When the (100) surface of TaAs (I41md) (3.4 Å film) is calculated with HSEsol, the conduction band minimum below the vacuum level is 4.7 eV.
We ran GGA-PBEsol on the (001) facet of diamond cubic Si (Fd-3m, no. 227) (H-terminated 4.1 Å slab) and found that its conduction band minimum below the vacuum level is 3.5 eV.
We ran rSCAN on the (110) facet of rock-salt PbSe (4.4 Å thick) and found that its conduction band minimum below the vacuum level is 3.2 eV. Measurements on PbSe (Fm-3m) find an electron affinity of 4.2 eV.
We ran AM05 on the (100) surface of Ga3AsSb2 (I-4m2) (4.2 Å film) and found that its conduction band minimum below the vacuum level is 3.7 eV.
When the (11-20) facet of ZrSiC2 (R3m, no. 160) (9.9 Å thick) is calculated with DFT-LDA, the conduction band minimum below the vacuum level is 3.2 eV.
When the (11-20) facet of Al2PAs (R3m, no. 160) (3.9 Å thick) is calculated with RPBE, the conduction band minimum below the vacuum level is 3.6 eV.
When the (110) facet of Si2CGe (Pmn21, no. 31) (12.7 Å thick) is calculated with GGA-PBE, the conduction band minimum below the vacuum level is 4.4 eV.
We ran PW91 on the (110) facet of GeSiO4 (C2221, no. 20) (5.1 Å thick) and found that its conduction band minimum below the vacuum level is 4.3 eV.
We ran DFT-LDA on the (010) facet of Ge2Sb2Se5 (Cm, no. 8) (8.4 Å thick) and found that its conduction band minimum below the vacuum level is 4.7 eV.
We ran GGA-PBEsol on a (100) film of SiO2 (about 8 Å thick) and found that its conduction band minimum below the vacuum level is 2.6 eV.
When the (11-20) surface of Cd2SeTe (P3m1) (6.6 Å film) is calculated with DFT-LDA, the conduction band minimum below the vacuum level is 4.1 eV.
We ran PBE0@PBE on a nanosheet of Al2Ga2Te2SeS (remark: doubtful) and found that its conduction band minimum below the vacuum level is 3.5 eV.
When the (11-20) facet of Zn2SSe (R3m, no. 160) (3.9 Å thick) is calculated with HSE06@PBE, the conduction band minimum below the vacuum level is 3.0 eV.
When the (010) facet of Na2CdSnSe4 (C2/m, no. 12) (8.0 Å thick) is calculated with GGA-PBEsol, the conduction band minimum below the vacuum level is 3.9 eV.
When a nanosheet of Ge4H (outermost H replaced by F) is calculated with GGA-PBEsol, the conduction band minimum below the vacuum level is 6.9 eV.
When the (11-20) facet of MgCd2Zn2Te5 (R3m, no. 160) (4.5 Å thick) is calculated with DFT-LDA, the conduction band minimum below the vacuum level is 3.2 eV.
We ran r2SCAN+rVV10 on a (001) slab of SnSe (thickness ≈ 12 Å) and found that its conduction band minimum below the vacuum level is 3.6 eV.
We ran PBE+SOC on a nanosheet of SnGeC2 and found that its conduction band minimum below the vacuum level is 2.9 eV.
We ran GGA-PBEsol on the (010) facet of TiGeO4 (Cmmm, no. 65) (6.4 Å thick) and found that its conduction band minimum below the vacuum level is 6.1 eV.
When the (010) facet of CuBiTeSe (Pmc21, no. 26) (13.1 Å thick) is calculated with PW91, the conduction band minimum below the vacuum level is 4.5 eV.
We ran GGA-PBEsol on the (100) facet of In5P3Sb2 (Imm2, no. 44) (6.5 Å thick) and found that its conduction band minimum below the vacuum level is 4.6 eV.
We ran vdW-DF-cx on the (110) facet of zinc-blende SnGe (H-terminated 4.3 Å slab) and found that its conduction band minimum below the vacuum level is 3.5 eV.
We ran rVV10 on a nanosheet of SnBiSbTe4 (C2/m, no. 12) (1-layer) (remark: doubtful) and found that its conduction band minimum below the vacuum level is 4.5 eV.
We ran optB88-vdW on a nanosheet of Bi2Sb4Se9 and found that its conduction band minimum below the vacuum level is 5.1 eV.
We ran HSE06@PBE on the (10-10) surface of wurtzite ZnS (P63mc) (9.8 Å film) and found that its conduction band minimum below the vacuum level is 3.3 eV. Experiment gives ZnS (phase not stated) an electron affinity of 3.8 eV.
We ran DFT-LDA on a nanosheet of BiSbSe3 (R3m, no. 160) (2L) (remark: doubtful) and found that its conduction band minimum below the vacuum level is 5.3 eV.
When the (111) facet of cubic Rb2Se (9.2 Å thick) is calculated with GGA-PBEsol, the conduction band minimum below the vacuum level is 1.3 eV.
We ran DFT-LDA on a nanosheet of MoSeTe (remark: doubtful) and found that its conduction band minimum below the vacuum level is 3.6 eV.
We ran GGA-PBE on the (100) surface of HfTiO4 (Pmma) (5.8 Å film) and found that its conduction band minimum below the vacuum level is 4.0 eV.
We ran rev-vdW-DF2 on a nanosheet of Sn4S3Se5 (Pm, no. 6) (2L) (remark: doubtful) and found that its conduction band minimum below the vacuum level is 5.4 eV.
When a nanosheet of HfPtS4 (P2/m, no. 10) (2L) is calculated with GGA-PBEsol (remark: doubtful: the cells may differ in a second way, such as a distortion that only some of them made, so their differences needn't come from the stated change), the conduction band minimum below the vacuum level is 5.3 eV.
When the (11-20) facet of InAl2P3 (P3m1, no. 156) (4.0 Å thick) is calculated with HSE06@PBE, the conduction band minimum below the vacuum level is 3.4 eV.